[ωB97M-V//r²SCAN+rVV10] α-cristobalite SiO2(101) with 4.9 single silanols per nm², reaction O-SiH2(NHtBu)* + H2O + H2O → O-SiH2(OH)* + tBuNH2 + H2O (co-reactant's ligand exchange; following O-H* + SiH2(NHtBu)2 → O-SiH2(NHtBu)* + tBuNH2; the grafted Si is bonded to one O of the surface), 1.63 nm² cell (remark: not checked against measurements): co-adsorption energy of both molecules before reaction (negative if bound) = -1.13 eV, reaction energy (from the separated reactants to the separated products) = -0.10 eV, reaction energy (from the separated reactants to the separated products, at the best site found) = -0.32 eV, reaction energy (from the separated reactants to the adsorbed products, before desorption) = -1.26 eV, desorption energy of both gaseous products = 1.16 eV